{"compound": "sulvanite-type Cu3TaSe4", "space_group": "P-43m", "method": "Boltzmann equation in r2SCAN+rVV10", "fraction of the phonon thermal conductivity carried by interband tunneling at 300 K (r2SCAN BTE) [%]": 1.48, "max-to-min anisotropy ratio of the phonon thermal conductivity at 300 K from r²SCAN BTE calculations": 1.00, "lattice contribution to the thermal conductivity along the least conducting axis at 300 K, calculated by solving the BTE with the r²SCAN functional [W/(m·K)]": 6.29, "mean fractional phonon linewidth at T = 300 K from r²SCAN Boltzmann transport calculations [%]": 1.84, "direction-averaged lattice contribution to the thermal conductivity at 300 K from Boltzmann transport theory at the r2SCAN level [W/(m·K)]": 6.29}